{"formula": "HfTaS2Te2", "case": "sheet, -0.5% biaxial strain in its plane", "xc": "r2SCAN", "electron work function [eV]": 4.7}